Computed values

crystal  space group  case  functional  volume [Å³/atom]
AlB3N4  Cm  uniaxially strained by +1.6% along [100]  rev-vdW-DF2  9